Calculated properties

Crystal; Case; Method; Remark; e²Qq/h (¹⁴N) [MHz]
w-aluminum nitride; Zr–vacancy complex (Zr_Al–V_N), charge -1, spin 1/2, about Cs symmetry, nucleus: N with 4 Al at 1.87 to 1.95 Å, 3.52 Å from the atom with the most spin, mean of 2 alike; DD-PBE0 on HSE06 geometries; the sign means little, as η is near 1; 0.25